Crystal & Space group & Case & Functional & Remark & Result \\
\hline
pyrite IrSe$_2$ & - & - & LDA+SOC & - & average DOS within approximately ±0.4 eV of the Fermi level 0.711 states/eV per atom \\
GaScYLaC & Pmmm, #47 & under biaxial strain of +0.8% in the (001) plane & r²SCAN & - & average DOS within approximately ±0.4 eV of the Fermi level 0.443 states/eV per atom; energy relative to the unstrained structure 1.393 meV/atom; mean in-plane stress σ$_∥$ (positive = tensile) 1.210 GPa \\
Ni$_2$MnRhSe$_8$ & C2/m, #12 & at p = 4 GPa & PBEsol & not the ground state & average DOS within approximately ±0.4 eV of the Fermi level 0.442 states/eV per atom; spin polarization P close to the Fermi level -5.78 %; maximum atom-resolved spin moment 3.186 μ_B \\
Fe13Ga3 & Amm2 & - & WC & - & average DOS within approximately ±0.4 eV of the Fermi level 0.858 states/eV per atom; spin polarization P close to the Fermi level -21.77 %; maximum atom-resolved spin moment 2.439 μ_B \\
InAl$_5$N$_2$As$_4$ & P3m1, #156 & - & WC & - & average DOS within approximately ±0.4 eV of the Fermi level 0.114 states/eV per atom \\
Sc3RhCo2 & I4/mmm & I4/mmm order with 56% unlike pairs & rMS-RPBEl & doubtful: the cells may be in different spin or electronic states, so their differences needn't come from the stated change & average DOS within approximately ±0.4 eV of the Fermi level 0.406 states/eV per atom \\
Ni3Pd3AgBi & Amm2 & spins ferromagnetic & PBEsol & - & average DOS within approximately ±0.4 eV of the Fermi level 1.142 states/eV per atom; spin polarization P close to the Fermi level -21.39 %; maximum atom-resolved spin moment 0.256 μ_B \\
Ga$_4$Au$_3$ZnMg$_2$Sr$_2$ & Cm, #8 & - & r²SCAN & doubtful & average DOS within approximately ±0.4 eV of the Fermi level 0.320 states/eV per atom \\
Al$_5$N$_2$PAs$_2$ & R3m, #160 & R3m configuration, 20% heteroatomic pairs & SCAN+rVV10 & - & average DOS within approximately ±0.4 eV of the Fermi level 0.046 states/eV per atom \\
La$_3$Te$_4$ & I$\bar{4}$3d, #220 & - & vdW-DF2 & - & average DOS within approximately ±0.4 eV of the Fermi level 0.863 states/eV per atom \\
Zn$_3$FeHf$_4$ & P4/mmm, #123 & opposite spins on successive (001) layers & LDA & - & average DOS within approximately ±0.4 eV of the Fermi level 0.578 states/eV per atom; maximum atom-resolved spin moment 0.703 μ_B \\
AuCu2Sn3 & P63/mmc & - & sX-LDA & - & average DOS within approximately ±0.4 eV of the Fermi level 0.284 states/eV per atom \\
Al$_5$ZnLu$_6$ & Cmmm, #65 & - & PBEsol & - & average DOS within approximately ±0.4 eV of the Fermi level 0.465 states/eV per atom \\
SmS$_2$ & P2$_1$/c, #14 & - & PBEsol & - & average DOS within approximately ±0.4 eV of the Fermi level 2.354 states/eV per atom; spin polarization P close to the Fermi level 94.46 %; maximum atom-resolved spin moment 5.188 μ_B \\
Al3P2As & C2/m & C2/m order & r²SCAN & - & average DOS within approximately ±0.4 eV of the Fermi level 0.282 states/eV per atom; energy per atom referenced to the Immm atomic arrangement 0.576 meV/atom \\
ZnCo$_3$Mn$_5$Nb$_3$ & P3m1, #156 & - & r²SCAN & doubtful & average DOS within approximately ±0.4 eV of the Fermi level 0.978 states/eV per atom; spin polarization P close to the Fermi level -13.41 %; maximum atom-resolved spin moment 2.423 μ_B \\